At the DFT-r2SCAN level, S1 Zr1 in No. 109 shows a valence-band hole effective mass within the ab plane of 0.12 m0 and a c-axis hole mass m_h,c of 0.39 m0.